| Compound | Space group | System | Theory | Remark | Result |
|---|---|---|---|---|---|
| m-HfO2 | - | O-site C adjacent to Hf-site Sr (C_O–Sr_Hf), net charge +2, at the O lattice position having 3 Hf atoms 2.04 to 2.14 Å away | r2SCAN | such values missed their lab check | initial-state O 1s binding-energy shift from the perfect crystal (one atom 3.3 Å from the defect's centre, the higher in value of 2 sorts there) 0.79 eV; initial-state O 1s binding-energy shift from the perfect crystal (one atom 3.4 Å from the defect's centre, the lower in value of 2 sorts there) 0.96 eV; initial-state O 1s binding-energy shift from the perfect crystal (one atom 3.4 Å from the defect's centre, the higher in value of 2 sorts there) 2.88 eV; initial-state O 1s binding-energy shift from the perfect crystal (one atom 3.6 Å from the defect's centre) 0.84 eV; initial-state O 1s binding-energy shift from the perfect crystal (one atom 4.0 Å from the defect's centre, the lower in value of 2 sorts there) 0.17 eV; initial-state O 1s binding-energy shift from the perfect crystal (one atom 4.0 Å from the defect's centre, the higher in value of 2 sorts there) 0.28 eV |
| HfZrO4 | Pc, #7 | Zr-site La adjacent to an O monovacancy (La_Zr–V_O), polar orthorhombic phase, alternating Hf/Zr (001) layers, charge state -1, O site coordinated by 2 Zr (2.04–2.16 Å) and 1 Hf (2.13 Å) | r2SCAN | such values missed their lab check | initial-state O 1s binding-energy shift from the perfect crystal (one atom 2.4 Å from the defect's centre) -0.33 eV; initial-state O 1s binding-energy shift from the perfect crystal (one atom 2.6 Å from the defect's centre, the lower in value of 2 sorts there) -0.25 eV; initial-state O 1s binding-energy shift from the perfect crystal (one atom 2.6 Å from the defect's centre, the higher in value of 2 sorts there) 0.09 eV; initial-state O 1s binding-energy shift from the perfect crystal (one atom 2.7 Å from the defect's centre) -0.40 eV; initial-state O 1s binding-energy shift from the perfect crystal (one atom 2.9 Å from the defect's centre, the lower in value of 2 sorts there) -0.34 eV; initial-state O 1s binding-energy shift from the perfect crystal (one atom 2.9 Å from the defect's centre, the higher in value of 2 sorts there) 0.04 eV |